Computed values

baddeleyite (ZrO2), (001) surface plane, 10.6-Å-thick slab
functional: DFT-PBE
ionization potential (IP): 7.12 eV